Q: What does r²SCAN+rVV10 with HSE06 band edges give for a Ga-on-Sr antisite (Ga_Sr) in monoclinic GaSr2SiP (space group P2_1/m) (Wyckoff site 2e at 0.18, 0.25, 0.4, growth conditions giving the lowest defect formation energy)?
A: The E_form (E_F at midgap) is 2.16 eV.